Simulation summary

CdSe (P63mc), wurtzite, (10-10)[-12-10] shear, all other stress components relaxed / DFT (r2SCAN) (remark: this method missed its lab check) / ideal shear strength (first peak of the true stress): 2.27 GPa / ratio of the ideal strength to the shear modulus: 0.159